## monoclinic Na2PaPo3 (C2/m)
r²SCAN+rVV10 results
total magnetic moment per atom: 0.00 μB/atom

## SrGdCuSe2S (Cmcm)
DFT (r2SCAN) results
electron DOS mass mde: 0.72 mₑ
effective density of states in the conduction band at 300 K: 1.5e+19 per cm³
gap to the next-higher conduction band in the same spin channel: 0.52 eV
hole effective mass: 1.0 mₑ
hole DOS mass mdh: 1.2 mₑ
NV (300 K): 3.4e+19 per cm³

## Co2CuGe2 (Pmma)
DFT (r2SCAN) results
average Bader volume per Co atom: 10.9 Å³
average Bader volume per Cu atom: 11.6 Å³
average Bader volume per Ge atom: 14.7 Å³

## monoclinic Li4TiTe3O12 (P2)
DFT (r2SCAN) results
electron DOS mass mde: 6.4 mₑ
effective density of states in the conduction band at 300 K: 4.1e+20 per cm³
energy difference between the first and second conduction bands: 0.25 eV
hole effective mass: 3.8 mₑ
hole DOS mass mdh: 5.2 mₑ
NV (300 K): 3e+20 per cm³